Calculated properties

[DFT-r2SCAN] Sc (space group P63/mmc), cleavage along the (01-12) plane (remark: this method missed its lab check; a lower, probably false magnetic state was set aside; leaves out plastic flow and lattice trapping): Griffith fracture toughness K_Ic (min. over crack front orientations) = 0.439 MPa m^0.5, maximum Griffith mode-I fracture toughness over crack-front directions = 0.455 MPa m^0.5
[DFT-r2SCAN] NiSi (space group Pnma), cleavage along the (110) plane, isotypic with MnP, axes chosen so that b < a < c (remark: this method missed its lab check; leaves out plastic flow and lattice trapping): Griffith fracture toughness K_Ic (min. over crack front orientations) = 0.94 MPa m^0.5, maximum Griffith mode-I fracture toughness over crack-front directions = 1.03 MPa m^0.5